Cr2Te4O11 (space group P21/c, No. 14) by r²SCAN => bulk modulus 59 GPa
HfTa2Ge (space group P42/n) by r2SCAN+rVV10 => bulk modulus 185 GPa
ThCo3 (space group Pnma, No. 62) by r²SCAN => bulk modulus 114 GPa
K9HC13O(OH)8 (space group P1, No. 1) by r2SCAN+rVV10 => bulk modulus 39 GPa
AlRuO4 (space group Cmmm, No. 65) by r²SCAN => bulk modulus 225 GPa
MoSn16Ge8Si7 (space group P-4, No. 81) by r²SCAN => bulk modulus 58 GPa
KCuZnTiSe3S (space group Ama2, No. 40) by r²SCAN => bulk modulus 22 GPa
Na3Al2V3O12 (space group Ia-3d, No. 230) by GGA-PBEsol => bulk modulus 101 GPa
ZnAl12 (space group P63/m, No. 176) by r²SCAN => bulk modulus 91 GPa
Li2Zr3N4 (space group P3m1) by GGA-PBEsol => bulk modulus 152 GPa
B14As3P11 (space group R3m, No. 160) by r2SCAN+rVV10 => bulk modulus 165 GPa
Nb2PdS6 (space group C2/m, No. 12) by r2SCAN+rVV10 => bulk modulus 47 GPa
CuNbMo2S6 (space group Pnma) by r2SCAN+rVV10 => bulk modulus 86 GPa
Ca8Gd15AuO32 (space group C2/m, No. 12) by r²SCAN => bulk modulus 110 GPa
NiVO3 (space group P-1, No. 2) by r²SCAN => bulk modulus 200 GPa
C14 MgCo2 (space group P63/mmc) by r²SCAN => bulk modulus 124 GPa